First-principles data

Calculations on a polar Pca2_1 ZrO2(001) slab between the (111) faces of two palladium electrodes shorted together (8 cation layers, mismatch taken up by straining the fcc Pd, abrupt interfaces, no domain walls, P = 0 taken at cubic fluorite) with RPBE on r2SCAN+rVV10 geometries (remark: not checked against measurements; the electrode is strained by up to 5.9%) yield an electric field across the film thickness (negative when opposing the polarisation) of 1.7 MV/cm. Calculations on SnBr2 → SnBr + Br (gas phase) with r2SCAN-D4//ωB97X-D3(BJ) (remark: not checked against measurements) yield a BDE at 0 K of 3.42 eV.